First-principles data

* Li2RuO3 in C2/m: r²SCAN calculated density 5.18 g/cc, ΔE vs. competing phases -7 meV atom⁻¹, atomisation energy per atom 4.71 eV atom⁻¹, DOS at the Fermi level 0.02 per eV per atom